DFT results

With r2SCAN, we obtain for a (10-11) slab of TaMn2 in P63/mmc (outermost layer 2 Mn, subsurface Mn) a vacuum work function of 4.4 eV.